According to r2SCAN molecular dynamics, a recoiling Mo atom in MoS2 (2H polytype, bonded to 6 S, 150-atom cell at 0 K, at r2SCAN+rVV10's lattice, kicked along [1 -0.71 -0.29 -0.73], 24° from pointing at a bonded neighbour, on a line that passes 1.0 Å from the S atom 2.2 Å ahead, one trajectory after a recoil of 20.6 eV) has a distance of the struck atom from its site (at 70.85 fs) of 2.59 Å, a distance of the struck atom from its site (at 100.66 fs) of 3.18 Å, a distance of the struck atom from its site (at 155.01 fs) of 3.68 Å, a distance of the struck atom from its site (at 227.6 fs) of 3.61 Å, a distance of the struck atom from its site (at 341 fs) of 3.29 Å and a distance of the struck atom from its site (at 509.85 fs) of 2.94 Å.

According to B2GP-PLYP-D3(BJ)//ωB97X-D3(BJ), the gas-phase dissociative ionization e⁻ + Sb(tBu)Cl2 → Sb(tBu)Cl⁺ + Cl + 2 e⁻ (remark: not checked against measurements) has a thermochemical threshold energy at 0 K of 11.08 eV.

According to DD-PBE0 on HSE06 geometries, a Mg–N defect pair (Mg$_\text{Zr}$–N$_\text{O}$) in baddeleyite (zirconia) (charge +2, spin 1/2, on the O site with 3 Zr at a mean 2.09 Å, about C1 symmetry, nucleus: Zr with 7 O at 2.05 to 2.29 Å, 3.09 Å from the atom with the most spin) (remark: the isotropic part is numerically unsure by about 3 MHz; the isotropic part lacks core polarization) has an isotropic ⁹¹Zr hyperfine coupling a of -15.4 MHz.

According to rev-vdW-DF2 with spin-orbit coupling, a bilayer of GaSe-type Ga2SSe (Se-Ga-Ga-S from the bottom) on SnS2 in AbC AccA stacking (sites lettered from the bottom, anions in capitals, strained to a common lattice) (remark: not checked against measurements) has a valence band maximum relative to the vacuum above (at 0.25 of the way from Γ to K) of -6.225 eV, a share of the valence band maximum on layer 1 from the bottom of 9 %, a share of the valence band maximum on layer 2 from the bottom of 91 %, a conduction band minimum relative to the vacuum above (at M) of -5.579 eV, a share of the conduction band minimum on layer 1 from the bottom of 96 % and a share of the conduction band minimum on layer 2 from the bottom of 4 %.

According to HSE06 + transition-state theory with a kT/h prefactor, an O vacancy near the interface of amorphous HfO2 on amorphous SiO2 (5.6 Å into the amorphous HfO2 from interface 2, total charge +1, reaction: H in the O vacancy → the vacancy + H on a nearby anion) (remark: one path at one site in one model; the products have a lower arrangement; not checked against measurements) has a log10 of the zero-point-corrected reverse rate per second (at 125 °C) of 7.5 and a log10 of the zero-point-corrected reverse rate per second (at 400 °C) of 10.0.

According to r2SCAN-D4//ωB97X-D3(BJ), the product complex of the gas-phase protolysis Ti(N(CH3)2)2Cl2 + HCl → Ti(N(CH3)2)Cl3 + HN(CH3)2 (calculated as a singlet) (remark: not checked against measurements) has an enthalpy at 298 K relative to the separated reactants of -121.4 kJ/mol.

At the DFT-r2SCAN level, an O atom (bonded to 3 In; 3.85 Å from the defect) at interstitial H (charge +1; as a hydroxyl; nearest metals Zn at 2.4 Å, Zn at 2.5 Å, In at 2.6 Å, Ga at 2.6 Å and Ga at 2.8 Å) in a-In–Ga–Zn–O with cation ratio In:Ga:Zn = 4:1:1 (remark: not checked against measurements; a learned potential made the glass; without the cell's charged background, about 0.2 eV higher per unit of positive charge; with the core hole its sign may differ) shows an initial-state O 1s binding-energy shift (relative to its element's mean in the defect-free film) of -0.11 eV and an initial-state O 1s binding-energy shift (relative to the same atom without the defect) of 0.03 eV.

According to rev-vdW-DF2//r2SCAN+rVV10, the reaction Ga-O-H* + Sn(NMe2)4 → Ga-O-Sn(NMe2)3* + HNMe2 (next cycle's ligand exchange; following O-H* + GaMe3 → O-GaMe2* + CH4 and then O-GaMe2* + H2O → O-GaMe(OH)* + CH4 and then O-GaMe(OH)* + H2O → O-Ga(OH)2* + CH4; the grafted Ga is bonded to one O and one OH of the surface) on α-cristobalite SiO$_2$(101) slab with 4.9 single Si–OH groups per square nanometer of surface (simulation cell of area 1.63 nm²) (remark: not checked against measurements; the starting surface has a lower form) has a reaction energy (from the separated reactants to the separated products) of -1.38 eV, a reaction energy (from the separated reactants to the adsorbed products, before desorption) of -2.49 eV and a desorption energy of the gaseous product of 1.11 eV.

At the DFT-r2SCAN level, an In–Be defect pair (In$_\text{Ga}$–Be$_\text{i}$) in GaN (gallium nitride) (charge +2, Cs symmetry, atom: the defect's Be, with 3 N and 5 Ga as neighbours) shows a single-atom (Einstein) wavenumber (stiffest axis, with all other atoms held) of 787 cm-1, a single-atom (Einstein) wavenumber (middle axis, with all other atoms held) of 722 cm-1 and a single-atom (Einstein) wavenumber (softest axis, with all other atoms held) of 499 cm-1.

At the PW6B95-D3(BJ)//ωB97X-D3(BJ) level, the precursor complex in the gas-phase ligand metathesis of HfH$_2$F$_2$ with BH$_3$ giving HfH$_3$F and BH$_2$F (calculated as a singlet) (remark: not checked against measurements) shows an enthalpy at 298 K relative to the separated reactants of -227.5 kJ/mol.

At the DFT-HSE06 level, an Al–B defect pair (Al$_\text{Si}$–B$_\text{C}$) in 3C-silicon carbide (3C polytype, charge -1, spin 1/2, about C3v symmetry, nucleus: C with 4 Si at 1.88 to 1.89 Å, 6.31 Å from the atom with the most spin, mean of 3 alike) shows a principal ¹³C hyperfine value (smallest in size) of 2.04 MHz, a principal ¹³C hyperfine value (middle in size) of 2.09 MHz, a principal ¹³C hyperfine value (largest in size) of 4.61 MHz and a core-polarization part of the isotropic ¹³C hyperfine coupling of -0.84 MHz.

At the PW6B95-D3(BJ)//ωB97X-D3(BJ) level, the reactant complex of the gas-phase protolysis Ti(N(CH$_3$)$_2$)4 + H$_2$O$_2$ → Ti(N(CH$_3$)$_2$)3(OOH) + HN(CH$_3$)$_2$ (calculated as a singlet) (remark: not checked against measurements) shows an enthalpy at 298 K relative to the separated reactants of -30.0 kJ/mol.

According to HSE06-D3(BJ)//r2SCAN+rVV10 with a ωB97M-V cluster correction, the etch step (*Ge)2(*GeH)Ge(OCH3) + HCl(g) → (*Ge)2GeCl(OCH3) + *GeH2 (HCl breaking the Ge-Ge dimer bond) on H-terminated Ge(100)-(2×1) (one H per dimer atom) (in-plane cell area of 1.28 nm²) (remark: not checked against measurements; a proton is already shared or passed in the adsorbed state) has an adsorption energy before reaction (negative if bound) of -0.43 eV.

At the r2SCAN ΔSCF level, Cl on O's site next to Zn on Cu's site in Cu2O (Pn-3m) (charge 0, atom: Zn with 1 O at 1.92 Å and 2 Cu at 2.36 to 2.37 Å, part of the defect) (remark: such values missed their lab check, which had only other elements) shows an initial-state part of the Zn 2p shift (relative to Zn on Cu's site at charge +1) of -1.09 eV.

At the r2SCAN+rVV10 level, the reaction Si-Si + NH3 → Si-NH2 + H-Si of one molecule with one Si-Si bond in glassy SiO_x at x = 1.75 (Si$_{40}$O$_{70}$ structural model) (at one representative 2.35 Å bond, attacked Si coordinated to 3 O and 1 Si, leaving Si coordinated to 3 O and 1 Si at 102°, 103° and 132° to that bond) (remark: the glass is a bond-switching model) shows a theoretical gap of the cell at Γ (before the molecule comes) of 4.66 eV, a theoretical gap of the cell at Γ (with the molecule beside it, before it reacts) of 4.62 eV, a theoretical gap of the cell at Γ (at the transition state) of 4.32 eV and a theoretical gap of the cell at Γ (in the product) of 4.69 eV.

At the r2SCAN+rVV10//rev-vdW-DF2 level, H abstraction from CH$_3$CH$_2$OH* to give CH$_2$CH$_2$OH* and H* on Mo(110) bearing 1.7 PhEt per nm² (1.75 nm² cell, PhEt: ethylbenzene) (remark: not checked against measurements; the search may have missed a lower arrangement of the layer) shows a reaction energy (each species adsorbed separately) of -0.60 eV.